Calculated properties

DFT-r2SCAN predicts that IrFe3 (#194) (biaxially strained by -1.5% in the (0001) plane) has a density of states within about 0.2 eV of the Fermi energy of 1.174 states/eV per atom and an average of the two in-plane principal stresses (tension taken as positive) of -11.61 GPa. DFT (LDA) gives BiTi2 (#139) (under 8 GPa pressure) a density of states within about 0.2 eV of the Fermi energy of 1.215 states/eV per atom. HSE12s predicts that ZrHfCN (#99) has a density of states within about 0.2 eV of the Fermi energy of 0.155 states/eV per atom. DFT-r2SCAN gives InLa5Se4 (#87) a density of states within about 0.2 eV of the Fermi energy of 0.445 states/eV per atom. r2SCAN+SOC predicts that Zr2Te (Cmcm) (-1.5% biaxial strain in the (010) plane) has a density of states within about 0.2 eV of the Fermi energy of 0.566 states/eV per atom. DFT (LDA) gives palladium diselenide (#58) a density of states within about 0.2 eV of the Fermi energy of 0.552 states/eV per atom. WC gives Co4MoNb5 (#123) (biaxially strained by -1.5% in the (001) plane) a density of states within about 0.2 eV of the Fermi energy of 1.207 states/eV per atom. DFT-PBEsol gives ordered InP0.4Sb0.6 (#71) (sheared by +1.12% between the [100] and [001] axes) a density of states within about 0.2 eV of the Fermi energy of 0.514 states/eV per atom, an energy relative to the unstrained structure of 0.357 meV per atom and a shear stress component of 0.405 GPa. r2SCAN+rVV10 predicts that RuLaGe (#129) has a density of states within about 0.2 eV of the Fermi energy of 0.763 states/eV per atom. DFT-PBEsol predicts that RuScC2 (#129) has a density of states within about 0.2 eV of the Fermi energy of 0.533 states/eV per atom, a G_Hill of 57.71 GPa, a Hill-averaged Young's modulus of 158.5 GPa, a single-crystal elastic constant C11 of 280.9 GPa, a single-crystal elastic constant C12 of 158.8 GPa and a single-crystal elastic constant C13 of 159.7 GPa. LAK gives CsCl-type AlPd a density of states within about 0.2 eV of the Fermi energy of 0.309 states/eV per atom and a ⟨vF⟩ of 10.84 10⁵ m/s. DFT (LDA) predicts that CoLaSi (#129) has a density of states within about 0.2 eV of the Fermi energy of 0.644 states/eV per atom, a DOS spin polarization near EF of 16.15 % and a largest local spin magnetic moment μ_spin of 0.167 Bohr magnetons. rSCAN gives L12 Pt3Hf a density of states within about 0.2 eV of the Fermi energy of 0.064 states/eV per atom. HSE12 predicts that Al2AuPd6 (#69) has a density of states within about 0.2 eV of the Fermi energy of 0.254 states/eV per atom. LAK gives RuCoTi2Si2 (#160) a density of states within about 0.2 eV of the Fermi energy of 0.564 states/eV per atom. HISS predicts that Mn5Si2Al (I4/mmm) (on the lattice of Mn5Ga2Al) has a density of states within about 0.2 eV of the Fermi energy of 0.425 states/eV per atom, a DOS spin polarization near EF of -39.01 % and a largest local spin magnetic moment μ_spin of 3.720 Bohr magnetons. HISS+SOC predicts that TaNbS4 (R3m) has a density of states within about 0.2 eV of the Fermi energy of 0.447 states/eV per atom. DFT-PBEsol predicts that Al4CuCo3 (#10) (uniaxial strain ε = +1.2% along [001]) has a density of states within about 0.2 eV of the Fermi energy of 0.554 states/eV per atom, an energy relative to the unstrained structure of 1.202 meV per atom and a longitudinal stress in uniaxial tension (+) or compression (−) of 2.961 GPa. rSCAN gives ScHf3P2 (#115) a density of states within about 0.2 eV of the Fermi energy of 0.657 states/eV per atom. SCAN gives Ta2P (#140) a density of states within about 0.2 eV of the Fermi energy of 0.644 states/eV per atom. DFT (LDA) predicts that Sn3AgNi3 (#8) has a density of states within about 0.2 eV of the Fermi energy of 0.507 states/eV per atom. DFT (LDA) predicts that Pd3Y2Zn (#123) (biaxially strained by +2% in the (001) plane) (remark: doubtful: the k-mesh, or the interpolation on it, may be too coarse) has a density of states within about 0.2 eV of the Fermi energy of 0.486 states/eV per atom, an energy relative to the unstrained structure of 7.800 meV per atom and an average of the two in-plane principal stresses (tension taken as positive) of 3.237 GPa. SCAN gives Ru2MoZr3Si3 (#38) (uniaxial strain ε = -1.5% along [001]) (remark: doubtful: the average over energy may be far from the value at the Fermi level itself, and can even change the other way) a density of states within about 0.2 eV of the Fermi energy of 0.330 states/eV per atom. DFT-PBEsol gives Fe2Mn (#69) (+1.6% biaxial (001) strain at constant perpendicular cell length) a density of states within about 0.2 eV of the Fermi energy of 1.194 states/eV per atom, a ⟨vF⟩ of 2.962 10⁵ m/s, a DOS spin polarization near EF of 48.20 %, a largest local spin magnetic moment μ_spin of 2.122 Bohr magnetons, an energy relative to the unstrained structure of 9.269 meV per atom and an average of the two in-plane principal stresses (tension taken as positive) of 8.306 GPa. DFT (LDA) predicts that BiCdLi (#63) has a density of states within about 0.2 eV of the Fermi energy of 0.412 states/eV per atom. DFT-PBEsol predicts that Ni3PtSi2 (#187) has a density of states within about 0.2 eV of the Fermi energy of 0.555 states/eV per atom. DFT-r2SCAN predicts that CuRu5Ni4 (#123) has a density of states within about 0.2 eV of the Fermi energy of 1.187 states/eV per atom. OFR2 gives AgPt (#166) (under 2.5 GPa pressure) a density of states within about 0.2 eV of the Fermi energy of 0.677 states/eV per atom and a ⟨vF⟩ of 5.351 10⁵ m/s. DFT-r2SCAN gives PbCo2Mn (#225) a density of states within about 0.2 eV of the Fermi energy of 0.657 states/eV per atom, a ⟨vF⟩ of 3.919 10⁵ m/s, a DOS spin polarization near EF of -26.01 % and a largest local spin magnetic moment μ_spin of 3.591 Bohr magnetons. DFT-r2SCAN gives Au8Ni (#139) (+2% strain along [100], no Poisson relaxation) a density of states within about 0.2 eV of the Fermi energy of 0.375 states/eV per atom, an energy relative to the unstrained structure of 3.631 meV per atom and a longitudinal stress in uniaxial tension (+) or compression (−) of 3.318 GPa. DFT-r2SCAN gives tetragonal RuTa a density of states within about 0.2 eV of the Fermi energy of 0.926 states/eV per atom and a ⟨vF⟩ of 5.090 10⁵ m/s. DFT-PBEsol gives Pd5Pt2 (#12) (biaxially strained by +2% in the (001) plane) a density of states within about 0.2 eV of the Fermi energy of 1.952 states/eV per atom, an energy relative to the unstrained structure of 8.124 meV per atom and an average of the two in-plane principal stresses (tension taken as positive) of 4.251 GPa.